## CF2/Au(111), clean surface, associative (non-dissociative) adsorption at 0.86 nm⁻²
vdW-DF2 results
remark: the same calculation in r2SCAN+rVV10 missed its lab check; may include a relaxation of the slab itself; the real surface's reconstruction is left out
adsorption energy, defined as E(adsorbate/surface) − E(surface) − E(free adsorbate): -0.98 eV

## dissociation of adsorbed SiCl4 into adsorbed SiCl3 and Cl on N-covered, Si-terminated tetragonal WSi2(112) (7.2 N nm⁻²), lateral cell area: 1.24 nm²
harmonic transition-state theory on optB88-vdW//rev-vdW-DF2 results
remark: the same calculation in rev-vdW-DF2 missed its lab check on clean surfaces' barriers; the surface itself rearranges; the barrier may be too high, as the path starts above the reactants' lowest state; the saddle has no imaginary mode on a rigid slab; the layer rearranges into a higher form than its reference, and a lower one may exist
log10 k_f(200 °C) in s⁻¹: -1.0
log10 k_f(300 °C) in s⁻¹: 1.3
log10 k_f(400 °C) in s⁻¹: 2.9
log10 of the backward rate constant in site⁻¹ s⁻¹ at 300 °C and unit coverages: -9.7